[DFT-r2SCAN] Pt5HfSb2 [I4/mmm, #139], (001) surface, slab: large: H adsorption energy (r2SCAN) = 0.60 eV, r²SCAN adsorption energy of OH = 1.03 eV, r2SCAN adsorption energy of H relative to that of OH = -0.43 eV
[DFT-r2SCAN] Mo2BaO5 [P2/m, #10], (11-2) surface, slab: large: H adsorption energy (r2SCAN) = -0.84 eV, N adsorption energy (r2SCAN) = -1.46 eV, difference in adsorption energies (H minus N) at the r²SCAN level = 0.62 eV
[DFT-r2SCAN] In10Nb3Zr [Amm2, #38], slab: large (remark: −0.36 eV on another face): H adsorption energy (r2SCAN) = -1.07 eV
[DFT-r2SCAN] Mn2FeGaAl2 [C2/m], (11-2) surface: H adsorption energy (r2SCAN) = -0.44 eV
[DFT-r2SCAN] PtIn [P6/mmm], (0001) surface: H adsorption energy (r2SCAN) = -0.51 eV, S adsorption energy (r2SCAN) = -0.74 eV, difference in adsorption energies (H minus S) at the r²SCAN level = 0.23 eV
[DFT-r2SCAN] Cu6Ni8Sb5 [I-4, #82], (132) surface, slab: large: H adsorption energy (r2SCAN) = -0.76 eV, r²SCAN adsorption energy of CH3 = 0.49 eV, r2SCAN adsorption energy of H relative to that of CH3 = -1.26 eV
[DFT-r2SCAN] Ti3FeMg2N6 [C2/m, #12], (30-1) surface, slab: large: H adsorption energy (r2SCAN) = -0.44 eV, r²SCAN adsorption energy of OH = -0.40 eV, r2SCAN adsorption energy of H relative to that of OH = -0.04 eV
[DFT-r2SCAN] In2Cd3Pd2 [Ibam, #72], (110) surface, slab: large: H adsorption energy (r2SCAN) = 0.15 eV, r²SCAN adsorption energy of CO = -0.99 eV, r2SCAN adsorption energy of H relative to that of CO = 1.15 eV
[DFT-r2SCAN] HfCr2InK2Se8 [C2/m, #12], (100) surface: H adsorption energy (r2SCAN) = 0.04 eV, r²SCAN adsorption energy of OH = 0.63 eV, r2SCAN adsorption energy of H relative to that of OH = -0.59 eV
[DFT-r2SCAN] Zr5C4O [R-3m, #166], (0001) surface: H adsorption energy (r2SCAN) = -1.36 eV
[DFT-r2SCAN] Al6Au3CuPd6Ni2 [Amm2, #38], (001) surface: H adsorption energy (r2SCAN) = -0.04 eV, O adsorption energy (r2SCAN) = 1.53 eV, difference in adsorption energies (H minus O) at the r²SCAN level = -1.57 eV
[DFT-r2SCAN] Cu4Ni2Co [R-3m, #166], (0001) surface, slab: large: H adsorption energy (r2SCAN) = -0.30 eV, S adsorption energy (r2SCAN) = -1.22 eV, difference in adsorption energies (H minus S) at the r²SCAN level = 0.92 eV